{"compound": "Ta(NMe2)5 adsorbed on bare Ir(111)", "system": "adsorbed without dissociation, 0.98/nm²", "method": "r²SCAN+rVV10", "remark": "partly dissociated, with a bond stretched by over 18%", "shortest bond from adsorbate Ta to surface Ir [Å]": 2.71, "shortest bond from adsorbate N to surface Ir [Å]": 2.14, "largest change in Ta-N bond length on adsorption [Å]": 0.465, "largest change in C-N bond length on adsorption [Å]": 0.033, "largest change in C-H bond length on adsorption [Å]": 0.011}